Simulation summary

Crystal; Theory; Shortest Si(adsorbate)–Si(surface) bond length [angstrom]; Minimum adsorbate–surface Si–Zr distance [angstrom]; Minimum adsorbate–surface H–Zr distance [angstrom]; Minimum adsorbate–surface C–Si distance [angstrom]; Minimum adsorbate–surface C–Zr distance [angstrom]; Maximum C–C bond distance in the adsorbate [angstrom]
cyclo[C(CH3)(SiH3)CHCHCHCH] adsorbed on Si-terminated ZrSi2(021) (axes c < a < b); rev-vdW-DF2; 2.54; 2.90; 2.00; 1.97; 2.73; 1.55